{"formula": "Sc2Fe3Ru", "sg": "P63/mmc", "xc": "DFT (r2SCAN)", "magnetisation [T]": 0.80, "spin polarisation at Fermi level [%]": -18}
{"formula": "C12H23Al2NO", "sg": "P-1", "xc": "r2SCAN + spin-orbit coupling", "valence spin splitting [meV]": 0.00, "valence spin splitting coefficient α [eV Å]": 0.00, "conduction spin splitting [meV]": 0.00, "conduction spin splitting coefficient α [eV Å]": 0.00}
{"formula": "Li3ErSc2Se6", "sg": "C2/m", "xc": "DFT (r2SCAN)", "nearest neighbours (Sc–Se) [Å]": 2.72, "nearest neighbours (Li–Se) [Å]": 2.74, "nearest neighbours (Er–Se) [Å]": 2.80}
{"formula": "Rb2Yb2BiP", "sg": "P4mm", "xc": "hybrid DFT (HSE06)", "theoretical least direct gap [eV]": 1.36, "theoretical band gap with spin-orbit coupling [eV]": 0.86, "theoretical least direct gap with spin-orbit coupling [eV]": 0.89}
{"formula": "GaNi6Nb", "sg": "P4/mmm", "xc": "DFT (r2SCAN)", "remark": "metallic, and in good metals electrons carry most of the heat", "electronic thermal conductivity by Wiedemann Franz at 300 K (PBEsol) [W/(m K)]": 40, "bulk over shear modulus": 2.11, "longitudinal sound speed [km/s]": 6.18, "transverse sound speed [km/s]": 3.33, "mean sound speed [km/s]": 3.71, "Debye temperature [K]": 490, "minimum lattice thermal conductivity [W/(m K)]": 1.4}
{"formula": "Ga2Au2Pt3", "sg": "R-3m", "xc": "DFT (r2SCAN)", "bulk modulus [GPa]": 163}
{"formula": "C16H12N2NiO8S4", "sg": "P-1", "xc": "r2SCAN+rVV10", "energy above hull [meV/atom]": 208, "cohesive energy [eV/atom]": 5.07, "density [g/cm³]": 1.93}
{"formula": "InFeF5", "sg": "Immm", "xc": "r2SCAN+U", "nearest neighbours (Fe–F) [Å]": 1.90, "nearest neighbours (In–F) [Å]": 2.00}
{"formula": "La12Si5Bi", "sg": "Immm", "xc": "DFT (r2SCAN)", "field gradient Vzz (Bi) [×10²¹ V/m²]": 23.9, "field gradient's asymmetry (Bi)": 0.03, "quadrupole coupling size (Bi) [MHz]": 244, "highest NQR line (Bi) [MHz]": 40.7}
{"formula": "FePt3", "sg": "Pmmn", "xc": "DFT (r2SCAN)", "bulk modulus [GPa]": 243}
{"formula": "KEr(SO4)2 (potassium erbium double sulfate)", "sg": "P21/c", "xc": "DFT (r2SCAN)", "distance to the next valence band [eV]": 0.00}
{"formula": "BiInCa", "sg": "Pnma", "xc": "r2SCAN+rVV10", "mean interband ε2 from 800 to 2500 nm": 21}
{"formula": "GaIn4IrLa", "sg": "P4/mmm", "xc": "DFT (r2SCAN)", "bulk modulus [GPa]": 77}
{"formula": "Zn9Fe4Zr11", "sg": "Cmmm", "xc": "DFT (r2SCAN)", "theoretical band gap [eV]": 0.00}
{"formula": "SnPt3Sr2", "sg": "R-3m", "case": "recoil-free γ-ray resonance absorption by tin-119", "xc": "DFT (r2SCAN)", "isomer shift against CaSnO3 or SnO2 (Sn) [mm/s]": 1.58, "quadrupole splitting (Sn) [mm/s]": -0.25, "field gradient Vzz (Sn) [×10²¹ V/m²]": 3.00, "field gradient's asymmetry (Sn)": 0.00}
{"formula": "ZrPbK2S4", "sg": "P2/m", "xc": "r2SCAN+rVV10", "volume [Å³ per atom]": 25.5}
{"formula": "Ir6Mn2B", "sg": "Fm-3m", "xc": "DFT (r2SCAN)", "log moment slope with log volume": 0.62, "hydrostatic bulk modulus [GPa]": 269}
{"formula": "IrRh4Fe", "sg": "Pmmm", "xc": "DFT (r2SCAN)", "shear modulus [GPa]": 125, "Young's modulus [GPa]": 323, "Poisson ratio": 0.30, "density [g/cm³]": 13.4, "hydrostatic bulk modulus [GPa]": 266, "universal anisotropy index": 0.74}
{"formula": "CuGe2Se4", "sg": "P-42m", "xc": "r2SCAN+rVV10", "band centre from the Fermi level (filled shells, Se 4p) [eV]": -4.08}
{"formula": "Bi3O3(AsO4)", "sg": "R3m", "xc": "DFT (r2SCAN)", "mean Bader basin volume (Bi) [Å³]": 20.1, "mean Bader basin volume (As) [Å³]": 7.5, "mean Bader basin volume (O) [Å³]": 14.7}
{"formula": "Na3CeF8", "sg": "Pm-3m", "xc": "DFT (r2SCAN)", "interband ε2 (3 eV)": 0.00, "interband ε2 (5 eV)": 0.94}
{"formula": "MgY5S6", "sg": "C2/m", "xc": "DFT (r2SCAN)", "colour CIELAB (L*)": 85, "colour CIELAB (a*)": -5, "colour CIELAB (b*)": 36, "colour CIELAB (C*)": 37}
{"formula": "MoW6Zr", "sg": "P4/mmm", "xc": "DFT (r2SCAN)", "electrons per atom (filled shells, Zr 4d)": 3.3, "band centre from the Fermi level (filled shells, Zr 4d) [eV]": -2.38, "electrons per atom (filled shells, W 5d)": 4.9, "band centre from the Fermi level (filled shells, W 5d) [eV]": -2.60, "electrons per atom (filled shells, Mo 4d)": 5.2, "band centre from the Fermi level (filled shells, Mo 4d) [eV]": -2.81}
{"formula": "VHf2S4", "sg": "C2/m", "xc": "DFT (r2SCAN)", "mean Bader basin volume (Hf) [Å³]": 12.8, "mean Bader basin volume (V) [Å³]": 10.7, "mean Bader basin volume (S) [Å³]": 23.6}
{"formula": "BaMnAm2S5", "sg": "I4/mcm", "xc": "DFT (r2SCAN)", "site moments (Mn) [μB]": 3.82, "site moments (Am) [μB]": 6.01}
{"formula": "Hf7Co2Sn2", "sg": "Imm2", "xc": "DFT (r2SCAN)", "electrons per atom (filled shells, Sn 5p)": 3.0, "band centre from the Fermi level (filled shells, Sn 5p) [eV]": -2.77}
{"formula": "CoN2H6Cl2", "sg": "C2/m", "xc": "r2SCAN+U+rVV10", "elastic constant (C44) [GPa]": 11.7, "elastic constant (C55) [GPa]": 7.2, "elastic constant (C66) [GPa]": 13.0, "elastic constant (C15) [GPa]": 0.1, "elastic constant (C25) [GPa]": 1.7, "elastic constant (C35) [GPa]": -0.3}
{"formula": "Hf3Zr3VBi2", "sg": "P-62m", "xc": "DFT (r2SCAN)", "formation energy [eV per atom]": -0.19}
{"formula": "ordered Sr0.5Ca0.5Te", "sg": "P4/mmm", "xc": "r2SCAN+rVV10", "distance to the next valence band [eV]": 0.00}
{"formula": "AlZn4Ag", "sg": "F-43m", "xc": "DFT (r2SCAN)", "interband ε2 (3 eV)": 10, "interband ε2 (5 eV)": 2.6}
{"formula": "CsWSbO6", "sg": "Ima2", "xc": "r2SCAN shifted to the HSE06 gap", "refractive index at long wavelengths": 1.99, "electronic permittivity": 3.96, "refractive index at 589 nm": 2.04, "birefringence at long wavelengths": 0.036, "birefringence at 589 nm": 0.046, "Abbe number": 25}
{"formula": "Mo2MnSe4S2", "sg": "Cc", "xc": "r2SCAN+rVV10", "elastic constant (C11) [GPa]": 44.4, "elastic constant (C12) [GPa]": 13.4, "elastic constant (C13) [GPa]": 13.8, "elastic constant (C22) [GPa]": 165, "elastic constant (C23) [GPa]": 37.0, "elastic constant (C33) [GPa]": 166}